Simulation summary

At the PBEsol level, Ti$_2$Mn$_3$Si [P6$_3$/mmc] (remark: without LO-TO splitting) shows a top optical phonon of 474 cm-1.

At the PBEsol level, Ba$_4$SbTe$_2$Cl [I4/mmm] (remark: without LO-TO splitting) shows a top optical phonon of 113 cm-1.

At the PET-MAD-S 1.6 (machine-learned potential) level, Ti$_8$C$_3$N$_2$ [C2/m] (remark: without LO-TO splitting) shows a top optical phonon of 708 cm-1.

According to PBEsol, Ca2BiF [P4/nmm] (remark: without LO-TO splitting) has a top optical phonon of 288 cm-1.